Simulation summary

According to DFT-r2SCAN, a Zn atom (bonded to 4 O; 3.83 Å from the defect) at interstitial H (charge -1; as a hydroxyl; nearest metals Zn at 2.4 Å, Zn at 2.5 Å, Zn at 2.6 Å, In at 3.1 Å and Ga at 3.3 Å) in InGaZnO4 in a low-density amorphous state at 5.24 g/cm³ (remark: such values missed their lab check; a learned potential made the glass; metals trap two of the electrons, and in HSE06 such forms are almost never as stable as charge +1; includes a lasting rearrangement of the glass; the sign means little, as η is near 1) has a nuclear quadrupole coupling constant C_Q of ⁶⁷Zn of 29.4 MHz and a quadrupolar asymmetry parameter ηQ of 0.95.